Calculated properties

We ran DFT (r2SCAN) on a (101)-oriented surface of GeTa$_{2}$ (No. 140) (4.0 Å thick layer) and found that its mean distance to the nearest neighbour is 2.597 Å, its distance between the film's outermost nuclei is 2.850 Å and its shortest distance between two atoms is 2.535 Å.